Calculated properties

Q: What does PBEsol+U give for aluminum substituting for copper in monoclinic RaCuB2O5 [C2] (20% Al)?
A: The net spin moment of the cell is 3 μB and the largest spin moment on one atom is 0.714 μB.

Task: estimate the HISS+SOC result for the (010) facet of monoclinic In3BiSe [P21/m] (8.9 Å film).
Answer: calculated band gap 0.5 eV

Task: estimate the r2SCAN+rVV10 result for the (100) facet of tetragonal MgPt2In [I4/mmm] (10.4 Å film).
Answer: work function 4.2 eV

Q: What does DFT-r2SCAN give for the (010) facet of orthorhombic Ti2ZnGe3 [Amm2] (9.1 Å film)?
A: The surface energy is 1.9 J/m².

Task: estimate the PET-OMat-S (machine-learned potential) result for copper substituting for gold in rhombohedral PdAu [R-3m] (1 in 16).
Answer: substitution energy 0.0 eV

Task: estimate the SevenNet-0 (machine-learned potential) result for the (10-10) facet of hexagonal Mg3N2 [P63/mmc] (9.0 Å film).
Answer: surface energy 1.1 J/m²

Task: estimate the DFT-HSE06 result for rhombohedral NbGaF6 [R-3].
Answer: calculated widest gap near the Fermi level 4.119 eV and calculated gap between filled and empty levels 4.119 eV

Q: What does DFT-r2SCAN give for a neutral bismuth antisite on the nickel site in hexagonal Ni3In2Bi [P-6m2] (36-atom cell)?
A: The mean outward shift of the defect site's first shell of neighbours is 0.169 Å and the largest shift of a host atom is 0.285 Å.

Task: estimate the DFT-r2SCAN result for a neutral missing silver atom (10-fold site) in orthorhombic Au8Ag3Ga2 [Cmmm] (26-atom cell).
Answer: density of states within about 0.4 eV of the Fermi level 0.289 states/eV per atom

Task: estimate the DFT-HSE06 result for the (110) surface of InGaSb2 [Pmc21] (11.6 Å film).
Answer: electron affinity 3.8 eV

Task: estimate the MACE-MPA-0 (machine-learned potential) result for a neutral manganese antisite on the vanadium site (next to 1 Cr, 4 Mn and 9 V) in tetragonal V4CrMn [P4/mmm] (24-atom cell, from the pure elements).
Answer: defect formation energy 0.1 eV

Task: estimate the DFT-PBEsol result for monoclinic Cd2Al7GeAs8S2 [Cm] (far pair) (remark: doubtful).
Answer: net spin moment of the cell 0.099 μB